Crystal & Space group & Method & Remark & Heat of formation [eV per atom] \\
\hline
CsIn4Se3 & P4/mmm & DFT-PBEsol & doubtful: it includes the strain energy of another functional's geometry & -0.30 \\
Cu4WO4 & I4/mmm & DFT (LDA) & - & -0.99 \\